First-principles data

Calculations on BaAl2ZrO6 in P21/c (at 10 GPa) with DFT (PBEsol) (remark: doubtful: two programs disagree under PBEsol) yield an electron band mass of 0.80 m0.